Within harmonic transition-state theory on optB88-vdW//rev-vdW-DF2, the dissociation of SiClOCH(CH2N(CH3)2)(CH3)* into dmap* and SiCl* on the Ni-terminated δ-Ni2Si(100) surface (axes b < a < c) (dmap: 1-dimethylamino-2-propoxide) (remark: the same calculation in rev-vdW-DF2 missed its lab check on barriers; the barrier may be far too high, as the path may not begin at the reactant's lowest pose) is found to have a log10 k_fwd (s⁻¹) at 200 °C of -0.3, a log10 k_fwd (s⁻¹) at 300 °C of 1.9, a log10 k_fwd (s⁻¹) at 400 °C of 3.5 and a log10(k_rev/s⁻¹) at 300 °C, per site at unit coverages of 6.3.
Within harmonic transition-state theory on optB88-vdW//rev-vdW-DF2, the loss of one H atom from adsorbed W(C2H5)Cl4 to the W(110) surface, leaving W(C2H4)Cl4* and H* (remark: the same calculation in rev-vdW-DF2 missed its lab check on barriers) is found to have a log10 k_fwd (s⁻¹) at 200 °C of 3.5, a log10 k_fwd (s⁻¹) at 300 °C of 5.0, a log10 k_fwd (s⁻¹) at 400 °C of 6.1 and a log10(k_rev/s⁻¹) at 300 °C, per site at unit coverages of -2.0.
the reaction SiCl2F* → SiCl2* + F* on Si-terminated C54-TiSi2(111) was studied in harmonic transition-state theory on RPBE//rev-vdW-DF2, where its log10 k_fwd (s⁻¹) at 200 °C equals 8.8, its log10 k_fwd (s⁻¹) at 300 °C equals 9.5, its log10 k_fwd (s⁻¹) at 400 °C equals 9.9 and its log10(k_rev/s⁻¹) at 300 °C, per site at unit coverages equals 10.8.
the loss of one I atom from adsorbed AlClI3 to the Al/Ni-terminated NiAl(110) surface, leaving AlClI2* and I* was studied in harmonic transition-state theory on RPBE//rev-vdW-DF2 (remark: an adsorbate has partly split; the saddle has no imaginary mode on a rigid slab), where its log10 k_fwd (s⁻¹) at 200 °C equals 12.3, its log10 k_fwd (s⁻¹) at 300 °C equals 12.3 and its log10 k_fwd (s⁻¹) at 400 °C equals 12.3.
Within harmonic transition-state theory on r²SCAN+rVV10//rev-vdW-DF2, dissociation of adsorbed Ru(CH2CHCHCH) into Ru* and CH2CHCHCH* on Ru(10-15) (remark: the same calculation in rev-vdW-DF2 missed its lab check on barriers) is found to have a log10 k_fwd (s⁻¹) at 200 °C of 7.5, a log10 k_fwd (s⁻¹) at 300 °C of 8.4, a log10 k_fwd (s⁻¹) at 400 °C of 9.1 and a log10(k_rev/s⁻¹) at 300 °C, per site at unit coverages of 11.2.
Within harmonic transition-state theory on optB88-vdW//rev-vdW-DF2, the dissociation of adsorbed CO into adsorbed C and O atoms on Rh(111) with 6.0 preadsorbed CO per nm² (1.01 nm² cell) (remark: the same calculation in rev-vdW-DF2 missed its lab check on clean surfaces' barriers) is found to have a log10 k_fwd (s⁻¹) at 200 °C of -19.5, a log10 k_fwd (s⁻¹) at 300 °C of -14.1, a log10 k_fwd (s⁻¹) at 400 °C of -10.2, a log10(k_rev/s⁻¹) at 300 °C, per site at unit coverages of -0.7 and a log10 of the reactive sticking coefficient at 300 °C, neglecting site blocking by the layer of -14.0.
Within harmonic transition-state theory on rev-vdW-DF2, the reaction MoO2Br2* → MoO2Br* + Br* on Mo(321) (remark: this method missed its lab check on barriers; it probably has a faster way to split; only an estimate, as no saddle converged) is found to have a log10 k_fwd (s⁻¹) at 200 °C of 11.1, a log10 k_fwd (s⁻¹) at 300 °C of 11.3, a log10 k_fwd (s⁻¹) at 400 °C of 11.5, a log10(k_rev/s⁻¹) at 300 °C, per site at unit coverages of 6.0 and a log10 of the reactive uptake coefficient per gas-surface collision at T = 300 °C of 0.0.
Within harmonic transition-state theory on r²SCAN+rVV10//rev-vdW-DF2, the loss of one H atom from adsorbed CH3CH to the Co/Si-terminated CoSi2(110) surface, leaving CH3C* and H* (remark: the same calculation in rev-vdW-DF2 missed its lab check on barriers; a much lower path may exist) is found to have a log10 k_fwd (s⁻¹) at 200 °C of -0.6, a log10 k_fwd (s⁻¹) at 300 °C of 1.8, a log10 k_fwd (s⁻¹) at 400 °C of 3.5 and a log10(k_rev/s⁻¹) at 300 °C, per site at unit coverages of 2.2.
Within harmonic transition-state theory on r²SCAN+rVV10//rev-vdW-DF2, the reaction CH2C* → CH2* + C* on N-terminated ε-TaN(10-11) (remark: the same calculation in rev-vdW-DF2 missed its lab check on barriers) is found to have a log10 k_fwd (s⁻¹) at 200 °C of -8.4, a log10 k_fwd (s⁻¹) at 300 °C of -4.7, a log10 k_fwd (s⁻¹) at 400 °C of -2.0 and a log10(k_rev/s⁻¹) at 300 °C, per site at unit coverages of -2.5.
Within harmonic transition-state theory on r²SCAN+rVV10//rev-vdW-DF2, the reaction Mo((CH3)3CNH)((CH3)3CN)(NH2)* + H* → Mo((CH3)3CN)(NH2)* + (CH3)3CNH2* on Mo/N-terminated β-Mo2N(001) (remark: the same calculation in rev-vdW-DF2 missed its lab check on barriers; the program warned about an electronic state; the saddle is only one stage's, and another may be higher; DFT didn't follow the whole path) is found to have a log10 of the forward rate constant in s⁻¹ at 200 °C, per site at unit coverages of -10.4, a log10 of the forward rate constant in s⁻¹ at 300 °C, per site at unit coverages of -6.2, a log10 of the forward rate constant in s⁻¹ at 400 °C, per site at unit coverages of -3.2 and a log10(k_rev/s⁻¹) at 300 °C, per site at unit coverages of -4.3.
the reaction SiI2* → SiI* + I* on Si-terminated ZrSi2(021) (axes c < a < b) was studied in harmonic transition-state theory on optB88-vdW//rev-vdW-DF2 (remark: the same calculation in rev-vdW-DF2 missed its lab check on barriers), where its log10 k_fwd (s⁻¹) at 200 °C equals 12.2, its log10 k_fwd (s⁻¹) at 300 °C equals 12.2, its log10 k_fwd (s⁻¹) at 400 °C equals 12.3, its log10(k_rev/s⁻¹) at 300 °C, per site at unit coverages equals 3.7 and its log10 of the reactive uptake coefficient per gas-surface collision at T = 300 °C equals 0.0.
the conversion of adsorbed Al(CH3)2Cl and adsorbed TiI4 into adsorbed Al(CH3)2ClI and adsorbed TiI3 on Al-terminated Al3Ti(110) was studied in harmonic transition-state theory on r²SCAN+rVV10//rev-vdW-DF2 (remark: the same calculation in rev-vdW-DF2 missed its lab check on barriers; an adsorbate has partly split; may include the slab's own magnetism; close to its periodic image, so may depend on the cell's size; only an estimate, as no saddle converged), where its log10 of the forward rate constant in s⁻¹ at 200 °C, per site at unit coverages equals 11.5, its log10 of the forward rate constant in s⁻¹ at 300 °C, per site at unit coverages equals 11.6 and its log10 of the forward rate constant in s⁻¹ at 400 °C, per site at unit coverages equals 11.6.
the reaction HMe-amd* → Me-amd* + H* on Al-terminated RuAl(100) (HMe-amd: N,N'-dimethylacetamidine, Me-amd: N,N'-dimethylacetamidinate) was studied in harmonic transition-state theory on r²SCAN+rVV10//rev-vdW-DF2 (remark: the same calculation in rev-vdW-DF2 missed its lab check on barriers), where its log10 k_fwd (s⁻¹) at 200 °C equals 7.4, its log10 k_fwd (s⁻¹) at 300 °C equals 8.6, its log10 k_fwd (s⁻¹) at 400 °C equals 9.5, its log10(k_rev/s⁻¹) at 300 °C, per site at unit coverages equals 0.5 and its log10 of the reactive uptake coefficient per gas-surface collision at T = 300 °C equals 0.0.
Within harmonic transition-state theory on optB88-vdW//rev-vdW-DF2, the reaction H2* → 2 H* on Si-terminated HfSi(210) (axes b < c < a) (remark: the same calculation in rev-vdW-DF2 missed its lab check on barriers) is found to have a log10 k_fwd (s⁻¹) at 200 °C of 7.1, a log10 k_fwd (s⁻¹) at 300 °C of 8.0, a log10 k_fwd (s⁻¹) at 400 °C of 8.7, a log10(k_rev/s⁻¹) at 300 °C, per site at unit coverages of 7.8 and a log10 of the reactive uptake coefficient per gas-surface collision at T = 300 °C of -3.7.
Within harmonic transition-state theory on rev-vdW-DF2, the reaction SiH3F* → SiH3* + F* on Si-terminated NbSi2(10-12) (remark: this method missed its lab check on barriers) is found to have a log10 k_fwd (s⁻¹) at 200 °C of 7.1, a log10 k_fwd (s⁻¹) at 300 °C of 8.1, a log10 k_fwd (s⁻¹) at 400 °C of 8.8, a log10(k_rev/s⁻¹) at 300 °C, per site at unit coverages of 7.3 and a log10 of the reactive uptake coefficient per gas-surface collision at T = 300 °C of -0.4.
Within harmonic transition-state theory on rev-vdW-DF2, the reaction Ru(Me-amd)2(CO)2* + H* → Ru(Me-amd)(CO)2* + HMe-amd* on Ru/Si-terminated CsCl-type RuSi(110) (HMe-amd: N,N'-dimethylacetamidine, Me-amd: N,N'-dimethylacetamidinate) (remark: this method missed its lab check on barriers; the saddle is only one stage's, and another may be higher; DFT didn't follow the whole path) is found to have a log10 of the forward rate constant in s⁻¹ at 200 °C, per site at unit coverages of 7.5, a log10 of the forward rate constant in s⁻¹ at 300 °C, per site at unit coverages of 8.3, a log10 of the forward rate constant in s⁻¹ at 400 °C, per site at unit coverages of 8.8 and a log10(k_rev/s⁻¹) at 300 °C, per site at unit coverages of -9.9.
Within harmonic transition-state theory on rev-vdW-DF2, the reaction AlHI2* → AlHI* + I* on Al-terminated θ-CuAl2(001) (remark: this method missed its lab check on barriers) is found to have a log10 k_fwd (s⁻¹) at 200 °C of 10.8, a log10 k_fwd (s⁻¹) at 300 °C of 11.1, a log10 k_fwd (s⁻¹) at 400 °C of 11.3, a log10(k_rev/s⁻¹) at 300 °C, per site at unit coverages of 11.0 and a log10 of the reactive uptake coefficient per gas-surface collision at T = 300 °C of 0.0.
the loss of one O atom from adsorbed CH3CCHC(CH2)O to the Al/Co-terminated CoAl(110) surface, leaving CH3CCHCCH2* and O* was studied in harmonic transition-state theory on r²SCAN+rVV10//rev-vdW-DF2 (remark: the same calculation in rev-vdW-DF2 missed its lab check on barriers; the slab's lower magnetic state isn't used), where its log10 k_fwd (s⁻¹) at 200 °C equals 7.0, its log10 k_fwd (s⁻¹) at 300 °C equals 8.1, its log10 k_fwd (s⁻¹) at 400 °C equals 8.9 and its log10(k_rev/s⁻¹) at 300 °C, per site at unit coverages equals 1.4.
Within harmonic transition-state theory on optB88-vdW//rev-vdW-DF2, the reaction CH3CCHCCH3* → CH3CCHCCH2* + H* on Co/Si-terminated CoSi(100) (remark: the same calculation in rev-vdW-DF2 missed its lab check on barriers) is found to have a log10 k_fwd (s⁻¹) at 200 °C of 10.6, a log10 k_fwd (s⁻¹) at 300 °C of 11.1, a log10 k_fwd (s⁻¹) at 400 °C of 11.6 and a log10(k_rev/s⁻¹) at 300 °C, per site at unit coverages of 9.6.
the dissociation of adsorbed MoO(OH)Br2 into adsorbed MoOBr2 and OH on the Si-terminated Mo3Si(110) surface was studied in harmonic transition-state theory on RPBE//rev-vdW-DF2, where its log10 k_fwd (s⁻¹) at 200 °C equals 10.6, its log10 k_fwd (s⁻¹) at 300 °C equals 11.1, its log10 k_fwd (s⁻¹) at 400 °C equals 11.4 and its log10(k_rev/s⁻¹) at 300 °C, per site at unit coverages equals 7.9.
dissociation of adsorbed BHOC(CH3)(CHC(CH3)(O)) into acac* and BH* on Ni(111) (acac: acetylacetonate) was studied in harmonic transition-state theory on optB88-vdW//rev-vdW-DF2 (remark: the same calculation in rev-vdW-DF2 missed its lab check on barriers), where its log10 k_fwd (s⁻¹) at 200 °C equals 1.1, its log10 k_fwd (s⁻¹) at 300 °C equals 3.3, its log10 k_fwd (s⁻¹) at 400 °C equals 4.9 and its log10(k_rev/s⁻¹) at 300 °C, per site at unit coverages equals 7.8.
Within harmonic transition-state theory on rev-vdW-DF2, the reaction Ni(iPr-dad)* → Ni(CH3CH(CH3)NCHCHNC(CH3)CH3)* + H* on Ni/Si-terminated NiSi(111) (iPr-dad: 1,4-diisopropyl-1,4-diazabutadiene) (remark: this method missed its lab check on barriers; the barrier may be far too high, as the path may not begin at the reactant's lowest pose) is found to have a log10 k_fwd (s⁻¹) at 200 °C of 4.3, a log10 k_fwd (s⁻¹) at 300 °C of 5.8, a log10 k_fwd (s⁻¹) at 400 °C of 6.8 and a log10(k_rev/s⁻¹) at 300 °C, per site at unit coverages of 5.0.
Within harmonic transition-state theory on r²SCAN+rVV10//rev-vdW-DF2, the surface reaction CCHCHCHCHC(ads) + O(ads) → CCHCHCHCC(ads) + OH(ads) on Ir(111) (remark: the same calculation in rev-vdW-DF2 missed its lab check on barriers) is found to have a log10 of the forward rate constant in s⁻¹ at 200 °C, per site at unit coverages of -6.4, a log10 of the forward rate constant in s⁻¹ at 300 °C, per site at unit coverages of -2.8, a log10 of the forward rate constant in s⁻¹ at 400 °C, per site at unit coverages of -0.3 and a log10(k_rev/s⁻¹) at 300 °C, per site at unit coverages of 3.3.
the dissociation of adsorbed SiH3SiH into adsorbed SiH3 and SiH on the Si-terminated Mo5Si3(110) surface was studied in harmonic transition-state theory on rev-vdW-DF2 (remark: this method missed its lab check on barriers; the saddle is mainly another motion than the bond's breaking), where its log10 k_fwd (s⁻¹) at 200 °C equals 8.3, its log10 k_fwd (s⁻¹) at 300 °C equals 9.2, its log10 k_fwd (s⁻¹) at 400 °C equals 9.7 and its log10(k_rev/s⁻¹) at 300 °C, per site at unit coverages equals 3.7.